Simulation summary

## B$_{2}$Al$_{4}$P$_{5}$As (P3m1, trigonal)
r2SCAN results
directional harmonic mean hole mass ⟨1/m$_{h}$*⟩⁻¹: 0.379 m_0

## BaInAs (P3m1, trigonal)
rSCAN results
directional harmonic mean hole mass ⟨1/m$_{h}$*⟩⁻¹: 0.332 m_0

## Ca$_{4}$As$_{2}$BrI (R$\bar{3}$m, rhombohedral)
r2SCAN results
directional harmonic mean hole mass ⟨1/m$_{h}$*⟩⁻¹: 0.654 m_0

## LiGaSSe (I2$_{1}$2$_{1}$2$_{1}$, orthorhombic)
r2SCAN results
directional harmonic mean hole mass ⟨1/m$_{h}$*⟩⁻¹: 0.576 m_0

## AlPS4 (I-4)
r²SCAN+D3(BJ) results
remark: doubtful
directional harmonic mean hole mass ⟨1/m$_{h}$*⟩⁻¹: 0.936 m_0

## Ca$_{3}$In$_{3}$S$_{3}$ICl$_{2}$ (Cm, monoclinic)
LAK results
directional harmonic mean hole mass ⟨1/m$_{h}$*⟩⁻¹: 0.865 m_0

## Ca$_{2}$PtO$_{4}$ (Cmmm, orthorhombic)
r2SCAN results
remark: doubtful
directional harmonic mean hole mass ⟨1/m$_{h}$*⟩⁻¹: 1.744 m_0

## Fr$_{2}$Ag$_{5}$AuS$_{4}$ (C2/m, monoclinic)
r2SCAN results
directional harmonic mean hole mass ⟨1/m$_{h}$*⟩⁻¹: 0.631 m_0
Hill-averaged shear modulus G$_{H}$: 6.77 GPa
Hill Young's modulus E$_{H}$: 17.17 GPa
maximum zone-centre phonon frequency ω$_{max}$ of the modelled cell: 349.9 1/cm
Poisson's ratio (Voigt–Reuss–Hill average): 0.268
speed of sound (longitudinal, polycrystalline): 1.946 km s⁻¹

## BaLi$_{2}$SiTe$_{3}$Se (Cm, monoclinic)
LDA results
directional harmonic mean hole mass ⟨1/m$_{h}$*⟩⁻¹: 0.508 m_0

## Zn2SnSiN4 (I-4)
PBEsol results
directional harmonic mean hole mass ⟨1/m$_{h}$*⟩⁻¹: 1.157 m_0
Hill-averaged shear modulus G$_{H}$: 87.38 GPa
Hill Young's modulus E$_{H}$: 224.9 GPa
second-order elastic constant C$_{11}$: 244.6 GPa
second-order elastic constant C$_{12}$: 134.9 GPa

## HfSn$_{2}$S$_{5}$Se (P3m1, trigonal)
r²SCAN+D3(BJ) results
directional harmonic mean hole mass ⟨1/m$_{h}$*⟩⁻¹: 0.333 m_0
Hill-averaged shear modulus G$_{H}$: 23.67 GPa
Hill Young's modulus E$_{H}$: 58.20 GPa
second-order elastic constant C$_{11}$: 136.2 GPa
second-order elastic constant C$_{12}$: 32.81 GPa

## AgBS$_{2}$ (I$\bar{4}$2d, tetragonal)
MGGAC results
directional harmonic mean hole mass ⟨1/m$_{h}$*⟩⁻¹: 0.901 m_0

## BaTiN2 (P4/nmm)
PBEsol results
remark: doubtful: two programs disagree under PBEsol
directional harmonic mean hole mass ⟨1/m$_{h}$*⟩⁻¹: 0.772 m_0

## SrCaZnTe$_{3}$ (Cmcm, orthorhombic)
r²SCAN+D3(BJ) results
directional harmonic mean hole mass ⟨1/m$_{h}$*⟩⁻¹: 0.404 m_0
maximum zone-centre phonon frequency ω$_{max}$ of the modelled cell: 206.2 1/cm

## ScSi2TaO8 (I-4m2)
r2SCAN results
directional harmonic mean hole mass ⟨1/m$_{h}$*⟩⁻¹: 2.466 m_0

## Be$_{2}$GeSiAs$_{4}$ (I$\bar{4}$, tetragonal)
PBEsol results
directional harmonic mean hole mass ⟨1/m$_{h}$*⟩⁻¹: 0.197 m_0